Simulation summary

crystal  space group  case  method  result
KMnVF6  P312  (0001)-plane biaxial strain: -3%, cell clamped out of plane  DFT-HSE06  total magnetic moment per atom 0.8 Bohr magnetons per atom
AgCdGaTe3  Cc  -  DFT-r2SCAN  calculated E_gap 0.4 eV